We ran r2SCAN on Nd2TeS2 (space group P-3m1) and found that its enthalpy of formation is -2.19 eV/atom.